Simulation summary

In_As near the HfO2/In-terminated InAs(001) interface, 5.0 Å into the InAs from interface 2, the lower cation-terminated (001) face of InAs against HfO2, at a site bonded to 4 In
functional: r2SCAN
remark: one site in one model; one charge is only metastable; includes a wider rearrangement of the stack; its depth differs with its charge; the same calculation in HSE06 missed its lab check
+4/+3 trap level above the InAs valence band edge: -0.17 eV
+4/+1 trap level above the InAs valence band edge: -0.31 eV